First-principles data

Within r2SCAN, Zr2NbCo2 (space group Immm, No. 71) (remark: without LO-TO splitting) is found to have a maximum zone-center phonon frequency (no LO-TO splitting) of 247 cm^-1.
ordered ZnS0.25Se0.75 (space group P3m1, No. 156) (under 6 GPa) was studied in r2SCAN (remark: without LO-TO splitting), where its maximum zone-center phonon frequency (no LO-TO splitting) equals 348 cm^-1.
HfTiNbGe (space group P4mm, No. 99) was studied in r2SCAN (remark: without LO-TO splitting), where its maximum zone-center phonon frequency (no LO-TO splitting) equals 253 cm^-1.
ZrRh2Ag (space group P4/mmm, No. 123) was studied in PBEsol (remark: without LO-TO splitting), where its maximum zone-center phonon frequency (no LO-TO splitting) equals 215 cm^-1.
Within r2SCAN, ordered Hf1.5Zr0.5Sn (space group P-4m2, No. 115) ((001) biaxial strain, ε∥ = -1.5%, ε⊥ = 0) (remark: without LO-TO splitting) is found to have a maximum zone-center phonon frequency (no LO-TO splitting) of 242 cm^-1.
Within r2SCAN, B4N2PAs (space group P3m1, No. 156) (under 12 GPa) (remark: without LO-TO splitting) is found to have a maximum zone-center phonon frequency (no LO-TO splitting) of 1034 cm^-1.
Within SevenNet-0 (machine-learned potential), ordered In0.6Al0.4P0.6Sb0.4 (space group R3m, No. 160) (under +2.25% shear between [11-20] and [0001]) (remark: without LO-TO splitting) is found to have a maximum zone-center phonon frequency (no LO-TO splitting) of 399 cm^-1.
Within r2SCAN, RhPtGe (space group F-43m, No. 216) (remark: without LO-TO splitting) is found to have a maximum zone-center phonon frequency (no LO-TO splitting) of 242 cm^-1.